Simulation summary

compound, space group, case, functional, remark, result
TiZn2Al, "P4/mmm, no. 123", -, r2SCAN+SOC, -, "near-Fermi-level density of states (DOS, window half-width ≈ 0.2 eV) 0.360 states/eV per atom; mean magnitude of the group velocity on the Fermi surface 5.485 10⁵ m/s"
WAlO4, C2/m, +1.5% shear strain between [100] and [010], SCAN0, -, calculated minimum vertical band gap 3.387 eV
MgHg2Zn3Se6, "P3m1, no. 156", -, MACE-MPA-0+D3(BJ) (machine-learned potential), -, elastic stiffness coefficient c44 12.85 GPa; polycrystalline Poisson's ratio ν (Hill average) 0.365; polycrystalline longitudinal sound velocity 3.559 km s⁻¹; aggregate shear-wave velocity V_S 1.640 km s⁻¹; Debye temperature Θ_D from the average sound velocity 186.9 K
Hg7S2Te5, "R3m, no. 160", -, r²SCAN, without LO-TO splitting, highest optical phonon frequency at Γ 246 1/cm